Q: What does DFT (PBEsol) give for Ag2GeS3 (space group Cc)?
A: The mean Ag-site bond distance (CN = 4) is 2.500 Å.

Q: What does SevenNet-l3i5 (machine-learned potential) give for HfV3N4 (space group P4/mmm)?
A: The C44 is 16.08 GPa, the Voigt-Reuss-Hill Poisson ratio ν_VRH is 0.429, the isotropic aggregate V_P is 7.335 km/s, the aggregate shear-wave velocity V_S is 2.593 km/s and the Debye temperature from elastic wave velocities is 413.4 K.